crystal, space group, system, method, remark, result
ZrTiCu, "I4mm, #107", -, r2SCAN, -, computed band gap 0.0 eV
Sr2SbBr(101) surface, "I41/amd, #141", 11.6 Å film, WC, doubtful: it includes the strain energy of another functional's geometry, surface energy 0.4 J/m²
TiTa2Nb2C4, "Cm, #8", -, r2SCAN, -, mean distance from Nb to its 5 nearest neighbours 2.213 Å; mean distance from Ta to its 5 nearest neighbours 2.205 Å
SnTiNb2S8, "C2, #5", "bismuth on the tin site, 1 in 4", HSE06+D3(BJ), "doubtful: the cells may differ in a second way, such as a distortion that only some of them made, so their differences needn't come from the stated change", density of states within about 0.4 eV of the Fermi level 0.230 states/eV per atom